At the r²SCAN+rVV10 level, a free-standing (011) film of 8 cation layers cut from polar orthorhombic (Pca21) ZrO2 (polar axis c, with 1 HF taken up on each face per 38 Å² cell) (remark: not checked against measurements; it may have no barrier to the lower form; only metastable) shows a spacing between cation layers 1 and 2 (counted from the polarization's positive face) of 1.484 Å, a spacing between cation layers 2 and 3 (counted from the polarization's positive face) of 1.978 Å, a spacing between cation layers 3 and 4 (counted from the polarization's positive face) of 1.734 Å, a spacing between cation layers 4 and 5 (counted from the polarization's positive face) of 1.897 Å, a spacing between cation layers 5 and 6 (counted from the polarization's positive face) of 1.698 Å and a spacing between cation layers 6 and 7 (counted from the polarization's positive face) of 1.937 Å.